Computed values

| formula | system | functional | remark | result |
|---|---|---|---|---|
| Si3N4(0001) (β phase, NH2: 6.0 nm⁻², NH: 6.0 nm⁻²) | surface N atom (bonded to H and Si, and to C of the adsorbate; accepting an H bond from N, donating an H bond to N; level with the adsorbate-free surface's top heavy atom) beside reacted CH2 (turned into CH3 (with H from the slab, on N)), coverage 0.67 per nm² | PBEsol ΔSCF on r2SCAN+rVV10 geometries | its lab check passed, but had no case like this; other products may be lower | N 1s binding energy (referenced to the vacuum level of the adsorbate-free surface, calibrated to one measured line) 401.95 eV; ΔEB(N 1s) relative to the substrate line 1.40 eV |
| O-covered Ir(111) (0.25 ML, fcc sites, 2×2) | N atom (bonded to 2 C and Sn, and to Ir of the surface; one of 2 alike) of intact adsorbed Sn(NMe2)4, coverage 0.98 per nm² | RPBE ΔSCF on r2SCAN+rVV10 geometries | its lab check passed, but had no case like this; partly dissociated, with a bond stretched by over 18% | Fermi-referenced N 1s XPS binding energy calibrated to a single measured peak 397.65 eV |
| am-SiO2 with a surface OH concentration of 4.1 per nm² | N atom (in C7H18NSi, which has no bond to the surface; bonded to H, 2 C and Si; donating an H bond to O) of reacted trimethyl(pyrrolidino)silane (turned into C7H18NSi (with H from the slab, with no bond to the surface)), coverage 0.69 per nm² | r2SCAN ΔSCF on r2SCAN+rVV10 geometries | its lab check passed, but had no case like this; one small patch, and a learned potential made the glass; the surface is metastable, as it has a lower form; other products may be lower | N 1s binding energy (referenced to the vacuum level of the adsorbate-free surface, calibrated to one measured line) 405.75 eV |
| bare W(110) slab | N atom (in C2H6N; bonded to 2 C, and to 2 W of the surface) of reacted Ta(NMe2)5 (split into C8H24N4Ta (on W) and C2H6N (on W)), coverage 0.88 per nm² | RPBE ΔSCF on r2SCAN+rVV10 geometries | its lab check passed, but had no case like this; other products may be lower | Fermi-referenced N 1s XPS binding energy calibrated to a single measured peak 398.97 eV |
| pristine am-InGaZnO4 surface | N atom (bonded to 2 H and C, and to Zn of the surface; donating an H bond to O) of intact adsorbed aniline, coverage 0.86 per nm² | HSE06 ΔSCF on r2SCAN+rVV10 geometries | its lab check passed, but had no case like this; one small patch, and a learned potential made the glass | N 1s binding energy (referenced to the vacuum level of the adsorbate-free surface, calibrated to one measured line) 406.53 eV |
| Ru(0001)-(2×2) with 0.25 ML of O in hcp sites | N atom (in C6H18N3Ti; bonded to 2 C and Ti; one of 2 alike) of the adsorbed product of the step Ti(NMe2)4 → Ti(NMe2)3* + NMe2*, coverage 0.99 per nm² | PBEsol ΔSCF on r2SCAN+rVV10 geometries | its lab check passed, but had no case like this; the product may have lower forms; the hole is probably overscreened in this small cell | Fermi-referenced N 1s XPS binding energy calibrated to a single measured peak 397.87 eV |
| (NH2 + H)/GaN(10-10) (one Ga-NH2 bond per top Ga, one N-H bond per top N) | surface N atom (bonded to 2 H and Ga, and to Mo of the adsorbate; 0.2 Å above the adsorbate-free surface's top heavy atom) beside the adsorbed product of the step N-H* + MoO2Cl2 → N-MoO2Cl* + HCl, coverage 1.01 per nm² | PBEsol ΔSCF on r2SCAN+rVV10 geometries | its lab check passed, but had no case like this; the product may have lower forms | N 1s binding energy (referenced to the vacuum level of the adsorbate-free surface, calibrated to one measured line) 402.81 eV; ΔEB(N 1s) relative to the substrate line 1.57 eV |
| Cl-covered Si(100)-p(2×1) with all dimers doubly occupied (one Cl per dimer Si) | N atom (bonded to 2 Si of the surface) of reacted NF3 (split into N (on Si) and 3 × F (on Si)), coverage 0.85 per nm² | HSE06 ΔSCF on r2SCAN+rVV10 geometries | other products may be lower | N 1s binding energy (referenced to the vacuum level of the adsorbate-free surface, calibrated to one measured line) 401.30 eV |
| bare, unpassivated (100) TiN | surface N atom (bonded to 5 Ti, and to Zr of the adsorbate; 0.1 Å above the adsorbate-free surface's top heavy atom) beside intact adsorbed ZrCl4, coverage 0.86 per nm² | r2SCAN ΔSCF on r2SCAN+rVV10 geometries | its lab check passed, but had no case like this | Fermi-referenced N 1s XPS binding energy calibrated to a single measured peak 397.69 eV; ΔEB(N 1s) relative to the substrate line 0.47 eV; ΔBE_initial(N 1s) vs. substrate peak 0.41 eV; core-hole screening contribution to the N 1s BE shift relative to the substrate signal 0.06 eV |
| gaseous (cyclopentadienyl)tris(dimethylamido)hafnium (HfCp(NMe2)3) | N atom (bonded to 2 C and Hf; one of 3 alike), isolated molecule | HSE06 ΔSCF on r2SCAN+rVV10 geometries | its lab check passed, but lacked some of these elements | N 1s CEBE (vs. vacuum, calibrated to one measured line) 402.93 eV; ΔBE(N 1s) vs. gas-phase NH3 (reference N bonded to 3 H) -2.59 eV |
| bare CoSi2(111) slab whose topmost trilayer is Si–Co–Si | N atom (bonded to 2 C and Zr, and to Si of the surface; one of 3 alike) of intact adsorbed ZrCp(NMe2)3, coverage 0.91 per nm² | PBEsol ΔSCF on r2SCAN+rVV10 geometries | its lab check passed, but had no case like this | Fermi-referenced N 1s XPS binding energy calibrated to a single measured peak 399.16 eV |
| gaseous disilazane | N atom (bonded to H and 2 Si), isolated molecule | PBEsol ΔSCF on r2SCAN+rVV10 geometries | - | N 1s CEBE (vs. vacuum, calibrated to one measured line) 404.42 eV; ΔBE(N 1s) vs. gas-phase NH3 (reference N bonded to 3 H) -1.10 eV |